Computed values

one-shot HSE06 on r2SCAN+rVV10 orbitals and geometries predicts that a free-standing (100) film of 6 cation layers cut from polar orthorhombic (Pca21) Hf0.5Zr0.5O2 (polar axis c, Hf and Zr in alternate planes, 1×2 cell, bare, doped with 1 Ca for Hf and 1 O vacancy per 51 Å² cell, dopants in the second cation layer at the face with the lower vacuum level before doping) (remark: the same calculation in r2SCAN+rVV10 missed its lab check; includes a move of the O vacancy to the surface; the doped film is only metastable with the dopants in the middle; includes a rearrangement of a face with the dopants in the middle) has an E_seg of Ca from mid-film, negative = favorable of -0.559 eV per Ca. one-shot HSE06 on r2SCAN+rVV10 orbitals and geometries predicts that a free-standing (101) film of 6 cation layers cut from anatase (I41/amd) TiO2 (2×1 cell, bare, doped with 1 Ca for Ti and 1 O vacancy per 39 Å² cell, dopants in the outermost cation layer) (remark: the same calculation in r2SCAN+rVV10 missed its lab check) has an E_seg of Ca from mid-film, negative = favorable of -0.959 eV per Ca.